* TlPdUSe3 [Cmcm]: r2SCAN+rVV10 Pd–Se nearest-neighbor distance 2.52 Å, U–Se nearest-neighbor distance 2.78 Å, Tl–Pd nearest-neighbor distance 3.30 Å
* Hf2Sb2S7 [Imm2]: r2SCAN+rVV10 Hf–S nearest-neighbor distance 2.48 Å, Sb–S nearest-neighbor distance 2.49 Å
* Sr5Mg [C2/m]: r²SCAN Sr–Mg nearest-neighbor distance 3.58 Å, Sr–Sr nearest-neighbor distance 4.05 Å
* BaSrCdAsP [Cmc2_1]: r2SCAN+rVV10 Cd–P nearest-neighbor distance 2.64 Å, Cd–As nearest-neighbor distance 2.84 Å, Sr–P nearest-neighbor distance 2.99 Å, Ba–P nearest-neighbor distance 3.19 Å
* Cs2Zn4V4O15 [C2/c]: r²SCAN V–O nearest-neighbor distance 1.62 Å, Zn–O nearest-neighbor distance 1.90 Å, Cs–O nearest-neighbor distance 3.03 Å
* In2TiO3 [Pnma]: r2SCAN+U Ti–O nearest-neighbor distance 1.78 Å, In–O nearest-neighbor distance 2.23 Å
* ScGaAl [P-6m2]: r²SCAN Ga–Al nearest-neighbor distance 2.51 Å, Sc–Al nearest-neighbor distance 2.99 Å
* Cs2CaCl4 [I4/mmm]: r2SCAN+rVV10 Ca–Cl nearest-neighbor distance 2.66 Å, Cs–Cl nearest-neighbor distance 3.40 Å
* Ca3Rh2Zn3 [Pnma]: r²SCAN Rh–Zn nearest-neighbor distance 2.50 Å, Ca–Zn nearest-neighbor distance 2.94 Å, Ca–Rh nearest-neighbor distance 2.97 Å
* HfZrPd4Zn2 [P4/mmm]: r²SCAN Hf–Pd nearest-neighbor distance 2.75 Å, Pd–Zn nearest-neighbor distance 2.75 Å, Zr–Pd nearest-neighbor distance 2.77 Å
* Sr2CaPd4Ga3 [P-4m2]: r²SCAN Pd–Ga nearest-neighbor distance 2.53 Å, Ca–Pd nearest-neighbor distance 2.79 Å, Sr–Pd nearest-neighbor distance 3.34 Å
* Ca3Pd2Ge2 [Pbcm]: r²SCAN Pd–Ge nearest-neighbor distance 2.56 Å, Ca–Pd nearest-neighbor distance 2.99 Å, Ca–Ge nearest-neighbor distance 3.02 Å
* Cs2TlIn3F12 [R-3m]: r²SCAN In–F nearest-neighbor distance 2.02 Å, Tl–F nearest-neighbor distance 2.82 Å, Cs–F nearest-neighbor distance 2.93 Å
* BaHfBr6 [C2/m]: r2SCAN+rVV10 Hf–Br nearest-neighbor distance 2.58 Å, Ba–Br nearest-neighbor distance 3.23 Å
* LiRaVF6 [C2]: r2SCAN+U V–F nearest-neighbor distance 1.93 Å, Li–F nearest-neighbor distance 2.02 Å, Ra–F nearest-neighbor distance 2.67 Å
* CsTiAt3 [P63/mmc]: r2SCAN+rVV10 Ti–At nearest-neighbor distance 2.99 Å, Cs–At nearest-neighbor distance 4.19 Å
* Dy2Sb5 [P2_1/m]: r2SCAN+rVV10 Sb–Sb nearest-neighbor distance 2.83 Å, Dy–Sb nearest-neighbor distance 3.09 Å
* Nb2Si2O8(SO4) [Cc]: r²SCAN S–O nearest-neighbor distance 1.45 Å, Si–O nearest-neighbor distance 1.61 Å, Nb–O nearest-neighbor distance 1.86 Å
* Co3CuGa4 [P4/mmm]: r²SCAN Co–Ga nearest-neighbor distance 2.46 Å, Cu–Ga nearest-neighbor distance 2.58 Å
* BaCaGe2 [Pnma]: r²SCAN Ge–Ge nearest-neighbor distance 2.60 Å, Ca–Ge nearest-neighbor distance 2.95 Å, Ba–Ge nearest-neighbor distance 3.52 Å
* La5Sc4In4 [I4/m]: r²SCAN Sc–In nearest-neighbor distance 3.02 Å, La–In nearest-neighbor distance 3.41 Å
* PdPtAuTe4 [Imma]: r2SCAN+rVV10 Au–Te nearest-neighbor distance 2.69 Å, Pd–Te nearest-neighbor distance 2.70 Å, Pt–Te nearest-neighbor distance 2.70 Å
* C6H6BrNO2 [P2_1/c]: r2SCAN+rVV10 H–O nearest-neighbor distance 1.01 Å, H–N nearest-neighbor distance 1.04 Å, C–H nearest-neighbor distance 1.08 Å, C–O nearest-neighbor distance 1.21 Å, C–C nearest-neighbor distance 1.38 Å, H–Br nearest-neighbor distance 2.08 Å
* quadruple perovskite NdCu3Fe4O12: r2SCAN+U Cu–O nearest-neighbor distance 1.87 Å, Fe–O nearest-neighbor distance 2.00 Å, Nd–O nearest-neighbor distance 2.61 Å